DFT results

When Y2Pt4Al3Ge (P-4m2) is calculated with DFT-PBEsol, the density of electronic states g(E) within roughly 0.4 eV on either side of the Fermi level is 0.453 states/eV per atom.

We ran DFT (LDA) on CoCu<sub>5</sub>Sn<sub>6</sub> (No. 148) and found that its density of electronic states g(E) within roughly 0.4 eV on either side of the Fermi level is 0.468 states/eV per atom.

When ordered CaLaIr<sub>4</sub>As<sub>2.5</sub>P<sub>1.5</sub> (No. 44) is calculated with DFT-r2SCAN, the density of electronic states g(E) within roughly 0.4 eV on either side of the Fermi level is 0.431 states/eV per atom.

When an Au<sub>Cu</sub> center (site 3 of 9) in Pd<sub>2</sub>AgCu<sub>9</sub>Sn<sub>4</sub> (No. 6) (1/18 substitution) is calculated with DFT-r2SCAN, the density of electronic states g(E) within roughly 0.4 eV on either side of the Fermi level is 0.288 states/eV per atom.